At the DFT-r2SCAN level, the (101) face of ZrO2 (zirconium(IV) oxide) (space group P4_2/nmc) (8.8 Å film) shows an ionization energy of 7.1 eV.
At the WC level, the Ti2N2O(010) surface (space group Cmc2_1) (9.0 Å film) shows an ionization energy of 4.5 eV.
At the DFT (LDA) level, an isolated sheet of α-tin(II) oxide (1 layer) shows an ionization energy of 5.5 eV. Experiment gives SnO (P4/nmm) an ionisation energy of 4.65 eV (film, p-type, measured in air, photoelectron spectroscopy in air).
At the DFT-r2SCAN level, the CuPt-ordered GaInAs2(11-20) surface (space group R3m) (6.2 Å film) shows an ionization energy of 5.2 eV.
At the rev-vdW-DF2 level, a sheet of 3R-MoTe2 (space group R3m) (3 layers) (remark: doubtful) shows an ionization energy of 4.9 eV. Experiment gives MoTe2 (P63/mmc) an ionisation energy of 4.9 eV ((0001) face, photoemission).
At the HSE06@PBE level, an isolated sheet of ReSSe (space group P-1) (1 layer) shows an ionization energy of 5.6 eV.
At the revTPSS level, the (11-20) surface of PbSnSe2 (space group R-3m) (4.3 Å film) shows an ionization energy of 4.7 eV.
At the DFT-PBEsol level, the In3AsSb2(100) surface (space group I-4m2) (6.8 Å film) shows an ionization energy of 4.6 eV.
At the DFT-PBEsol level, a thin (110)-oriented layer of ZnSe (zinc monoselenide) (about 8 Å thick, with O for the outermost Se) shows an ionization energy of 5.5 eV.
According to HSE06@PBE, the (110) face of NaCl (common salt) (4.0 Å film) has an ionization energy of 7.6 eV. Experiment gives NaCl (Fm-3m) an ionisation energy of 8.54 eV (photoelectric threshold).
According to HSE06@PBE, an isolated sheet of Al5GaTe3Se3 (remark: doubtful) has an ionization energy of 5.8 eV.
According to DFT-r2SCAN, the (001) face of AgReO4 (silver(I) perrhenate) (space group I4_1/a) (11.6 Å film) has an ionization energy of 7.3 eV.